DFT results

compound & case & theory & bond length from La to the ligand's carboxyl O [Å] & shortest bond length from La to water [Å] & longest bond length from La to water [Å] \\
\hline
aqueous [La(C2H3O2)(H2O)8]²⁺ & tricapped trigonal prismatic, singlet, ligand bound by 1 carboxyl O; ligand, in any protonation state: acetate & B3LYP-D4/C-PCM with no outer waters & 2.588 & 2.646 & 2.690 \\